{"formula": "stishovite (SiO₂)", "sg": "P4₂/mnm", "xc": "MACE-MPA-0 (machine-learned potential)", "relative energy vs. the C2221 polymorph [meV atom⁻¹]": 205.0}
{"formula": "Al₃InP₄", "sg": "Amm2", "case": "uniaxial strain ε = +0.75% along [100]", "xc": "PET-OMat-S (machine-learned potential)", "atomic volume [A^3/atom]": 22.2}
{"formula": "Sr₂ScNbO₆", "sg": "P4/mmm", "xc": "PBE", "remark": "doubtful: it includes the strain energy of another functional's geometry", "ΔEf [eV/atom]": -3.26}
{"formula": "TiTaC", "sg": "P3m1", "xc": "SevenNet-l3i5 (machine-learned potential)", "atomic volume [A^3/atom]": 13.7}
{"formula": "GeSi₂N₄", "sg": "Pm", "case": "uniaxial strain ε = -3% along [001]", "xc": "HSE06@PBE", "calculated electronic band gap [eV]": 4.84}
{"formula": "TiO₂(B)", "case": "+2.4% (001) biaxial strain, out-of-plane dimension fixed", "experiment": "TiO2 (TiO2 (B), C2/m): band gap 3.0 eV (n-type)", "xc": "LDA", "calculated electronic band gap [eV]": 2.66}
{"formula": "tetragonal Ru2Si3", "sg": "P-4c2", "experiment": "band gap 0.44 eV (high-temperature, thermal gap)", "xc": "HSE06@PBE", "calculated minimum vertical band gap [eV]": 0.850}
{"formula": "LiNbS₃", "sg": "R-3", "case": "[1-100] axis strained by +1.5%, remaining dimensions unchanged", "xc": "HSE06@PBE", "calculated minimum vertical band gap [eV]": 2.164}
{"formula": "SnGe₄Si₇", "sg": "Cm", "xc": "PET-MAD-S 1.6 (machine-learned potential)", "ΘD (elastic) [K]": 406.0}
{"formula": "WMoN2", "sg": "P3m1", "xc": "r2SCAN+D3(BJ)-ATM", "ΔEf [eV/atom]": -0.44}
{"formula": "InAlPSb", "sg": "Pmm2", "xc": "PET-OMat-S (machine-learned potential)", "remark": "without LO-TO splitting", "highest phonon wavenumber at q = 0 (without LO–TO splitting) [cm⁻¹]": 352}
{"formula": "defect chalcopyrite CdIn₂Te₄", "experiment": "density 5.9 g/cm³ (defect chalcopyrite), a = 6.205, c = 12.4 Å (thiogallate)", "xc": "PBE", "mass density [g/cm³]": 5.431, "average nearest-neighbour interatomic distance [Å]": 2.852, "cell length a [Å]": 6.407, "unit cell dimension c [Å]": 12.70, "In-site bond length averaged over the 4 nearest neighbours [Å]": 2.851}